DFT results

Calculations on CaCd₂P₂ (P-3m1, no. 164) with DD-r²SCANH with spin-orbit coupling yield a smallest vertical gap relative to the band gap Eg, both from DD-r2SCANH of 0.00 eV.
With DD-r²SCANH with spin-orbit coupling, we obtain for RhBO3 (P6322) a smallest vertical gap relative to the band gap Eg, both from DD-r2SCANH of 0.05 eV.
Calculations on LiTl₂InF₆ (Fm-3m, no. 225) with DD-r²SCANH with spin-orbit coupling yield a smallest vertical gap relative to the band gap Eg, both from DD-r2SCANH of 0.00 eV.
Calculations on BaSeO₄ (I4₁/a, no. 88) with DD-r²SCANH with spin-orbit coupling yield a smallest vertical gap relative to the band gap Eg, both from DD-r2SCANH of 0.14 eV.
Calculations on RbPb(CO3)F (P-6m2) with DD-r²SCANH with spin-orbit coupling yield a smallest vertical gap relative to the band gap Eg, both from DD-r2SCANH of 0.00 eV.
With DD-r²SCANH with spin-orbit coupling, we obtain for TlCl (I4₁/amd, no. 141) a smallest vertical gap relative to the band gap Eg, both from DD-r2SCANH of 0.10 eV.
Calculations on Na₃AlP₂ (Ibam, no. 72) with DD-r²SCANH yield a smallest vertical gap relative to the band gap Eg, both from DD-r2SCANH of 0.26 eV.
Calculations on NaScTi₂N₄ (R-3m, no. 166) with DD-r²SCANH yield a smallest vertical gap relative to the band gap Eg, both from DD-r2SCANH of 0.70 eV.
Calculations on LiBiSe₂ (R-3m, no. 166) with DD-r²SCANH with spin-orbit coupling yield a smallest vertical gap relative to the band gap Eg, both from DD-r2SCANH of 0.00 eV.
With DD-r²SCANH with spin-orbit coupling, we obtain for Dion–Jacobson CsBa₂Ta₃O₁₀ a smallest vertical gap relative to the band gap Eg, both from DD-r2SCANH of 0.32 eV.
Calculations on Ba2OI2 (Ibam) with DD-r²SCANH with spin-orbit coupling yield a smallest vertical gap relative to the band gap Eg, both from DD-r2SCANH of 0.29 eV.
Calculations on gamma-TeO2 (P212121) with DD-r²SCANH with spin-orbit coupling yield a smallest vertical gap relative to the band gap Eg, both from DD-r2SCANH of 0.27 eV.
Calculations on Li2SnTeO6 (Pnn2) with DD-r²SCANH with spin-orbit coupling yield a smallest vertical gap relative to the band gap Eg, both from DD-r2SCANH of 0.00 eV.
With DD-r²SCANH with spin-orbit coupling, we obtain for TlTeO₂F (Cm, no. 8) a smallest vertical gap relative to the band gap Eg, both from DD-r2SCANH of 0.63 eV.
Calculations on KI2O5F (Cm) with DD-r²SCANH with spin-orbit coupling yield a smallest vertical gap relative to the band gap Eg, both from DD-r2SCANH of 0.03 eV.
Calculations on Rb₂PtSe₂ (Immm, no. 71) with DD-r²SCANH with spin-orbit coupling yield a smallest vertical gap relative to the band gap Eg, both from DD-r2SCANH of 0.54 eV.
Calculations on TlZnMoO₄(OH) (Pnma, no. 62) with DD-r²SCANH with spin-orbit coupling yield a smallest vertical gap relative to the band gap Eg, both from DD-r2SCANH of 0.00 eV.
With DD-r²SCANH with spin-orbit coupling, we obtain for Pb₂ZrTiO₆ (I4mm, no. 107) a smallest vertical gap relative to the band gap Eg, both from DD-r2SCANH of 0.45 eV.
Calculations on LaI₃ (P6₃/m, no. 176) with DD-r²SCANH with spin-orbit coupling yield a smallest vertical gap relative to the band gap Eg, both from DD-r2SCANH of 0.00 eV.
Calculations on K₂SnS₃ (Cmc2₁, no. 36) with DD-r²SCANH with spin-orbit coupling yield a smallest vertical gap relative to the band gap Eg, both from DD-r2SCANH of 0.00 eV.
Calculations on TlAlMo₂O₈ (P-3m1, no. 164) with DD-r²SCANH with spin-orbit coupling yield a smallest vertical gap relative to the band gap Eg, both from DD-r2SCANH of 0.08 eV.
Calculations on LiClF₂ (C2/c, no. 15) with DD-r²SCANH yield a smallest vertical gap relative to the band gap Eg, both from DD-r2SCANH of 0.03 eV.
Calculations on α-CsPbI₃ (Pm-3m, no. 221) with DD-r²SCANH with spin-orbit coupling yield a smallest vertical gap relative to the band gap Eg, both from DD-r2SCANH of 0.00 eV.
Calculations on SrHfF6 (Cmme) with DD-r²SCANH with spin-orbit coupling yield a smallest vertical gap relative to the band gap Eg, both from DD-r2SCANH of 0.00 eV.